Simulation summary

At the r2SCAN meta-GGA level, Sc8ZnPt15 in C2 shows an a of 5.629 angstrom, a lattice parameter b of 24.70 angstrom and a unit-cell edge length c of 5.629 angstrom.

At the r2SCAN+SOC level, Cu4PbCa3As4F4 in I4mm (remark: doubtful: it includes the strain energy of another functional's geometry) shows an alloy formation enthalpy from the P4/nmm parent compounds CaCuAsF and PbCuAsF of -10.65 meV per atom.